Compound; Symmetry; Case; Method; Result
Sr2ScSbO6; I4/m, No. 87; (110)-plane biaxial strain: +0.8%; r2SCAN; theoretical direct band gap 4.394 eV
LaScN2 (lanthanum scandium nitride); Cmmm, No. 65; -; r2SCAN; "volumetric mass density 5.813 g/cm³; mean nearest-neighbour distance 2.303 angstrom; unit cell dimension a 4.956 angstrom; lattice parameter b 14.72 angstrom; c-axis lattice parameter 4.978 angstrom; mean bond length between the La site and its 6 nearest neighbours 2.538 angstrom"
CuCoP (copper cobalt phosphide); F-43m, No. 216; -; r2SCAN+rVV10; ΔE_f -0.2 eV atom⁻¹
V-Al compound VAl2; Cmmm, No. 65; -; PET-OMat-S (machine-learned potential); ΔE_f -0.2 eV atom⁻¹
Ga3AlPAs3; R3m, No. 160; (11-20)-plane biaxial strain: -1.2%; DD-r2SCANH; theoretical band gap E_g 1.9 eV
Co-Pd-Al compound Co2PdAl3; P-3m1, No. 164; -; LDA (VWN); "N(E) within ~0.4 eV of E_F 0.590 states/eV per atom; spin polarization around the Fermi energy 0.68 %; max. atomic spin moment m_s 0.357 μB"
LaSc3S4 (lanthanum scandium sulfide); Pm-3m, No. 221; +1.5% biaxial strain in (001), no Poisson relaxation; r2SCAN; wavenumber of the lowest-lying optical phonon at the Brillouin zone centre (negative if imaginary) 90.92 cm-1
Cu-Ir-Ag compound Cu2IrAg; Pmmm, No. 47; -; r2SCAN; volume 14 Å³/atom